Relaxed structures from a DFT study of gaseous LaH(iPr)2; name: hydridodiisopropyllanthanum

They can include metastable forms and fragments. An ion may have rearranged or come apart. Learned potentials proposed many of the starting structures.

The neutral form of LaH(iPr)2 (6 C, 15 H and 1 La atoms, singlet), relaxed in ωB97X-D3(BJ):
22
pbc="F F F"
La -0.555 0.027 0.157
H -2.644 -0.023 0.757
C -1.546 -0.945 -2.54
C -0.107 -0.599 -2.178
C 0.272 0.832 -2.503
H -1.718 -2.033 -2.516
H -1.866 -0.583 -3.538
H -2.3 -0.51 -1.835
H 0.623 -1.314 -2.58
H 1.364 0.971 -2.564
H -0.069 1.592 -1.729
H -0.176 1.241 -3.429
C 0.051 -0.645 3.052
C 1.073 -0.375 1.955
C 1.524 1.071 1.889
H -0.974 -0.265 2.808
H 0.291 -0.175 4.026
H -0.073 -1.726 3.23
H 1.927 -1.066 1.98
H 0.805 1.758 1.339
H 1.618 1.581 2.867
H 2.48 1.185 1.353

The cation of LaH(iPr)2 (6 C, 15 H and 1 La atoms, charge +1, doublet), relaxed in ωB97X-D3(BJ):
22
pbc="F F F"
La 0.858 -0.053 -0.852
H -0.333 0.71 -2.38
C -1.322 -1.87 -0.537
C -0.121 -1.819 0.391
C 0.989 -2.771 -0.009
H -1.584 -2.884 -0.884
H -2.219 -1.422 -0.084
H -1.179 -1.301 -1.506
H -0.365 -1.867 1.459
H 1.552 -2.448 -0.941
H 0.646 -3.778 -0.302
H 1.754 -2.883 0.775
C -0.944 1.61 0.87
C 0.503 1.985 0.934
C 1.098 2.852 -0.132
H -1.289 1.347 -0.155
H -1.208 0.807 1.573
H -1.57 2.488 1.128
H 1.015 1.92 1.901
H 0.814 3.91 0.037
H 2.202 2.835 -0.138
H 0.703 2.635 -1.149

The anion of LaH(iPr)2 (6 C, 15 H and 1 La atoms, charge -1, doublet), relaxed in ωB97X-D3(BJ):
22
pbc="F F F"
La 0.308 -1.663 -0.105
H 2.033 -2.753 0.799
C -1.581 0.669 0.72
C -1.002 -0.411 1.627
C -1.989 -1.552 1.825
H -1.689 0.325 -0.337
H -0.938 1.565 0.678
H -2.604 1.004 1.004
H -0.651 0.001 2.587
H -1.663 -2.25 2.617
H -2.118 -2.179 0.901
H -3.029 -1.238 2.061
C 2.172 0.639 -0.382
C 1.344 0.114 -1.559
C 0.69 1.233 -2.359
H 1.573 1.32 0.253
H 3.089 1.197 -0.667
H 2.536 -0.174 0.289
H 2.017 -0.47 -2.226
H -0.027 1.805 -1.74
H 1.411 1.978 -2.767
H 0.119 0.837 -3.217

The neutral form of La(iPr)2 (6 C, 14 H and 1 La atoms, doublet), relaxed in ωB97X-D3(BJ):
21
pbc="F F F"
La 0.518 1.188 0.249
C 0.308 -0.988 -1.811
C 1.595 -0.482 -1.172
C 2.235 0.608 -2.016
H 0.38 -1.151 -2.904
H -0.545 -0.264 -1.708
H -0.044 -1.923 -1.35
H 2.296 -1.29 -0.924
H 3.238 0.889 -1.653
H 1.632 1.562 -2.026
H 2.314 0.374 -3.095
C -1.415 1.271 2.409
C -1.617 0.429 1.161
C -1.18 -1.012 1.392
H -1.795 0.816 3.344
H -1.856 2.278 2.316
H -0.325 1.435 2.653
H -2.636 0.507 0.76
H -1.53 -1.685 0.595
H -0.064 -1.131 1.417
H -1.509 -1.432 2.363

The cation of La(iPr)2 (6 C, 14 H and 1 La atoms, charge +1, singlet), relaxed in ωB97X-D3(BJ):
21
pbc="F F F"
La 1.16 -0.914 0.43
C 1.368 1.547 -0.947
C 1.507 0.202 -1.622
C 0.273 -0.441 -2.213
H 2.253 2.182 -1.097
H 1.273 1.494 0.19
H 0.473 2.119 -1.242
H 2.407 0.101 -2.241
H -0.218 -1.22 -1.538
H -0.552 0.258 -2.424
H 0.497 -1.006 -3.129
C -1.553 -1.497 1.041
C -0.983 -0.1 1.008
C -0.462 0.481 2.3
H -1.868 -1.842 2.039
H -0.823 -2.311 0.698
H -2.396 -1.627 0.348
H -1.539 0.605 0.382
H -0.852 -0.001 3.211
H 0.674 0.405 2.425
H -0.638 1.563 2.379

The anion of La(iPr)2 (6 C, 14 H and 1 La atoms, charge -1, singlet), relaxed in ωB97X-D3(BJ):
21
pbc="F F F"
La 0.571 1.305 0.272
C 0.252 -0.925 -1.893
C 1.531 -0.463 -1.204
C 2.265 0.573 -2.042
H 0.381 -1.16 -2.973
H -0.549 -0.147 -1.873
H -0.179 -1.815 -1.406
H 2.182 -1.305 -0.924
H 3.263 0.809 -1.633
H 1.718 1.553 -2.094
H 2.39 0.304 -3.113
C -1.466 1.266 2.423
C -1.562 0.385 1.186
C -1.106 -1.039 1.487
H -1.906 0.826 3.344
H -1.929 2.257 2.265
H -0.404 1.47 2.727
H -2.564 0.415 0.734
H -1.362 -1.734 0.67
H 0.001 -1.115 1.617
H -1.524 -1.457 2.429

The neutral form of LaH(iPr) (3 C, 8 H and 1 La atoms, doublet), relaxed in ωB97X-D3(BJ):
12
pbc="F F F"
La -0.246 0.154 2.103
H -1.179 -1.237 3.435
C 1.294 -0.376 -0.352
C -0.217 -0.473 -0.234
C -0.909 0.796 -0.7
H 1.638 0.098 -1.28
H 1.761 0.253 0.446
H 1.776 -1.353 -0.269
H -0.619 -1.368 -0.706
H -0.486 1.222 -1.619
H -1.981 0.647 -0.856
H -0.832 1.637 0.033

The cation of LaH(iPr) (3 C, 8 H and 1 La atoms, charge +1, singlet), relaxed in ωB97X-D3(BJ):
12
pbc="F F F"
La -0.077 0.416 1.95
H -0.998 -0.96 3.179
C 1.303 -0.442 -0.353
C -0.197 -0.434 -0.222
C -0.97 0.766 -0.7
H 1.704 0.308 -1.038
H 1.857 -0.232 0.624
H 1.695 -1.419 -0.634
H -0.678 -1.391 -0.4
H -0.411 1.434 -1.36
H -1.907 0.496 -1.185
H -1.321 1.457 0.139

The anion of LaH(iPr) (3 C, 8 H and 1 La atoms, charge -1, singlet), relaxed in ωB97X-D3(BJ):
12
pbc="F F F"
La 1.165 -2.374 0.137
H 0.783 -3.081 2.192
C -0.092 0.765 1.006
C 0.425 0.045 -0.246
C -0.54 0.273 -1.416
H -0.273 1.842 0.838
H 0.605 0.684 1.849
H -1.046 0.338 1.343
H 1.391 0.517 -0.519
H -0.72 1.343 -1.619
H -0.176 -0.174 -2.349
H -1.522 -0.177 -1.216
